Simulation summary

4H hexagonal metallic silver(11-20) surface, 8.6 Å thick film
functional: PBEsol
E_vac − EF: 4.30 eV
expt.: Ag (fcc, Fm-3m): work function 4.31 eV (thermionic)